Calculated properties

At the EAM (force field) level, Ni2CuAg5 (P2/m) shows a shear sound speed (polycrystalline) of 1.975 km s⁻¹ and an elastic-constant Debye temperature T_D of 266.4 K.